DFT results

With DFT-HSE06, we obtain for the (100) facet of orthorhombic LaGa₂Al₄ (Cmmm) (8.5 Å thick film) a calculated band-gap energy of 0.0 eV. With DFT-HSE06, we obtain for the (010) surface of TiVO4 (Imm2) (3.8 Å film) a calculated band-gap energy of 2.0 eV.